With r2SCAN meta-GGA, we obtain for cubic Nb4Rh4SbAs3 (space group P-43m) a lowest Γ-point phonon frequency excluding acoustic modes (imaginary reported as negative) of 20.36 1/cm. Calculations on rhombohedral bismuth gallium selenide (Bi3GaSe6) (space group R3m) with HSE06+D3(BJ) yield a lowest Γ-point phonon frequency excluding acoustic modes (imaginary reported as negative) of 15.08 1/cm. With r2SCAN meta-GGA, we obtain for rhombohedral beryllium cadmium zinc sulfide (BeCd2ZnS4) (space group R3m) (-1.2% strain applied along the [11-20] axis) a lowest Γ-point phonon frequency excluding acoustic modes (imaginary reported as negative) of 31.47 1/cm, a direction-averaged optical dielectric constant of 5.398 and a static refractive index n(0) averaged over directions of 2.323. Calculations on YSc2GaN4 (space group Cmmm) (-2.4% biaxial strain in the (001) plane, other dimensions held) with DFT (PBEsol) yield a lowest Γ-point phonon frequency excluding acoustic modes (imaginary reported as negative) of 113.1 1/cm. With PET-OMat-S (machine-learned potential), we obtain for monoclinic intermetallic TaVPd10 (space group C2/m) (at the lattice parameters of HfTaPd10) a lowest Γ-point phonon frequency excluding acoustic modes (imaginary reported as negative) of 62.16 1/cm. With HSE06 hybrid DFT, we obtain for tetragonal cesium rubidium rhenium oxide (CsRb2ReO4) (space group I-4) a lowest Γ-point phonon frequency excluding acoustic modes (imaginary reported as negative) of 47.85 1/cm. Calculations on tetragonal intermetallic PtCdAgZn (space group P4mm) with DFT (PBEsol) yield a lowest Γ-point phonon frequency excluding acoustic modes (imaginary reported as negative) of 61.51 1/cm, an ab-plane electron-phonon resistivity at room temperature of 7.268 μΩ-cm, a ρ_ph(300 K) along c of 6.868 μΩ-cm, an electron-phonon coupling constant λ of 0.289 and a conduction-electron mean free path at room temperature of 16.18 nm. Calculations on trigonal hafnium zirconium tin carbide (HfZr2SnC4) (space group P3m1) with r2SCAN meta-GGA yield a lowest Γ-point phonon frequency excluding acoustic modes (imaginary reported as negative) of 65.54 1/cm, a direction-averaged lattice contribution to the thermal conductivity at room temperature of 45.67 W/m·K, a phonon thermal conductivity perpendicular to the c-axis at room temperature of 58.02 W/m·K, a c-axis lattice thermal conductivity at room temperature of 20.95 W/m·K and an average lattice thermal conductivity of the isotopically pure crystal at room temperature of 54.52 W/m·K. Calculations on TiNbTa4 (space group F-43m) with MACE-MPA-0 (machine-learned potential) yield a lowest Γ-point phonon frequency excluding acoustic modes (imaginary reported as negative) of 52.39 1/cm. Calculations on Nb8Au (space group I4/mmm) with DFT (PBEsol) yield a lowest Γ-point phonon frequency excluding acoustic modes (imaginary reported as negative) of 98.59 1/cm. With r2SCAN meta-GGA, we obtain for tetragonal BAl4As4Sb (space group I-4m2) (applied [100]–[001] shear of +3%) a lowest Γ-point phonon frequency excluding acoustic modes (imaginary reported as negative) of 61.66 1/cm. With r2SCAN meta-GGA, we obtain for orthorhombic CsTlInNbTe4 (space group I222) a lowest Γ-point phonon frequency excluding acoustic modes (imaginary reported as negative) of 19.02 1/cm, a direction-averaged optical dielectric constant of 7.866 and a static refractive index n(0) averaged over directions of 2.805. Calculations on rhombohedral CdInPSe (space group R3m) with DFT (PBEsol) yield a lowest Γ-point phonon frequency excluding acoustic modes (imaginary reported as negative) of 41.49 1/cm. Calculations on Cu4Hg2SiGeS8 (space group Pm) (-1% uniaxial strain along [100]) with r2SCAN meta-GGA yield a lowest Γ-point phonon frequency excluding acoustic modes (imaginary reported as negative) of 31.72 1/cm. Calculations on rhombohedral MgGeN2 (space group R3m) with DFT (PBEsol) yield a lowest Γ-point phonon frequency excluding acoustic modes (imaginary reported as negative) of 150.6 1/cm, a direction-averaged lattice contribution to the thermal conductivity at room temperature of 47.72 W/m·K, a phonon thermal conductivity perpendicular to the c-axis at room temperature of 54.16 W/m·K, a c-axis lattice thermal conductivity at room temperature of 34.85 W/m·K and an average lattice thermal conductivity of the isotopically pure crystal at room temperature of 53.81 W/m·K. With GFN1-xTB (tight binding), we obtain for rhombohedral ZrSi5C6 (space group R3) a lowest Γ-point phonon frequency excluding acoustic modes (imaginary reported as negative) of 136.6 1/cm. With r2SCAN meta-GGA, we obtain for Pb3Sn3Se2Te4 (space group C2/m) (+3% biaxial strain in the (010) plane) a lowest Γ-point phonon frequency excluding acoustic modes (imaginary reported as negative) of -50.89 1/cm. Calculations on trigonal HfZrSe3Te (space group P3m1) with rev-vdW-DF2 yield a lowest Γ-point phonon frequency excluding acoustic modes (imaginary reported as negative) of 28.65 1/cm. Calculations on rhombohedral Al5N2AsSb2 (space group R3m) with DFT (PBEsol) yield a lowest Γ-point phonon frequency excluding acoustic modes (imaginary reported as negative) of -30.68 1/cm. With DFT (PBEsol), we obtain for rhombohedral zirconium titanium sulfide (ZrTi3S8) (space group R-3m) (at a pressure of 3 GPa) a lowest Γ-point phonon frequency excluding acoustic modes (imaginary reported as negative) of 64.53 1/cm. With HSE06 hybrid DFT, we obtain for cubic intermetallic AuSnBi (space group F-43m) a lowest Γ-point phonon frequency excluding acoustic modes (imaginary reported as negative) of 77.25 1/cm. Calculations on Sr4PtPd (space group C2/m) (on the lattice of Ba4PtPd) with DFT (PBEsol) yield a lowest Γ-point phonon frequency excluding acoustic modes (imaginary reported as negative) of 41.28 1/cm. With DFT (PBEsol), we obtain for tetragonal Rb2SCl4IBr (space group I4) (at the lattice parameters of K2SCl4IBr) a lowest Γ-point phonon frequency excluding acoustic modes (imaginary reported as negative) of 17.56 1/cm, a direction-averaged optical dielectric constant of 4.758 and a static refractive index n(0) averaged over directions of 2.181. With r2SCAN meta-GGA, we obtain for tetragonal copper mercury aluminum telluride (CuHg2AlTe4) (space group I-4) a lowest Γ-point phonon frequency excluding acoustic modes (imaginary reported as negative) of 27.98 1/cm and a phonon thermal conductivity perpendicular to the c-axis at room temperature of 1.327 W/m·K. Calculations on rhombohedral Au4SiP (space group R-3m) with HSE06 hybrid DFT yield a lowest Γ-point phonon frequency excluding acoustic modes (imaginary reported as negative) of 41.58 1/cm. Calculations on trigonal rubidium potassium sodium phosphide (RbK3Na2P2) (space group P3m1) (at the lattice parameters of RbK3Na2As2) with LC-ωPBE yield a lowest Γ-point phonon frequency excluding acoustic modes (imaginary reported as negative) of 60.22 1/cm. With DFT (PBEsol), we obtain for monoclinic intermetallic Ca2AuGa3 (space group Cm) a lowest Γ-point phonon frequency excluding acoustic modes (imaginary reported as negative) of 71.66 1/cm. With BEEF-vdW, we obtain for SnGeSe4 (space group C2/m) (-1.5% biaxial strain in the (100) plane) a lowest Γ-point phonon frequency excluding acoustic modes (imaginary reported as negative) of 68.35 1/cm. Calculations on cubic intermetallic ZrFeRhGa (space group F-43m) ((001) plane strained biaxially by +0.75%) with HSEsol yield a lowest Γ-point phonon frequency excluding acoustic modes (imaginary reported as negative) of 193.6 1/cm. Calculations on tetragonal calcium gallium telluride (CaGa2Te4) (space group P-42m) with DFT (PBEsol) yield a lowest Γ-point phonon frequency excluding acoustic modes (imaginary reported as negative) of 39.48 1/cm. With DFT (PBEsol), we obtain for tetragonal intermetallic Ir3Ga2Al (space group P4/mmm) (+1.5% biaxial strain parallel to (001), zero out-of-plane strain) a lowest Γ-point phonon frequency excluding acoustic modes (imaginary reported as negative) of 65.41 1/cm. With r2SCAN meta-GGA, we obtain for 2H-ScCuO2 (space group P6_3/mmc) a lowest Γ-point phonon frequency excluding acoustic modes (imaginary reported as negative) of 48.86 1/cm.